First-principles data

[r²SCAN] manganese iron silicide MnFe5Si4 (space group C2/m), (510) slab: surface energy = 2.07 J/m²
[r2SCANh] Ca4Sn3As2S11O48 (space group P1): calculated band gap = 2.56 eV
[r2SCANh] TmCu3I6 (space group P-31m): density = 5.48 g/cm³
[r²SCAN] lanthanum tantalum nitride La3Ta3N8 (space group Pc): energy of formation = -1.59 eV per atom
[r²SCAN] Al2Ca2Ge2Te (space group R-3m): energy of formation = -0.81 eV per atom
[HSE06] PbBe3O4 (space group P-62c): calculated least direct gap = 4.49 eV
[r²SCAN] CuAsF6 (copper(I) hexafluoroarsenate) (space group C2/m), (100) slab: surface energy = 0.15 J/m²
[r2SCAN+rVV10] Bi4PtRh3BaK (space group P-1): energy of formation = -0.39 eV per atom